## dimagnesium silicate [Fd-3m, No. 227], Al_Si, substituted fraction x = 1/4
DFT-PBEsol results
substitution energy: 2.44 eV

## TiPdSi₂ [Pmn2₁, No. 31]
MACE-MPA-0 (machine-learned potential) results
remark: without LO-TO splitting
highest Γ-point phonon frequency: 305 cm^-1